## CdMnV (I4mm, No. 107)
DFT (PBEsol) results
lowest zone-center optical phonon frequency (negative if imaginary): 122.3 cm-1

## LiTlZrF6 (P312), -1.5% biaxial strain in the (0001) plane
DFT (PBEsol) results
lowest zone-center optical phonon frequency (negative if imaginary): 48.57 cm-1
one-third of the trace of the high-frequency dielectric tensor: 2.409
mean long-wavelength refractive index: 1.552
ne − no: 0.032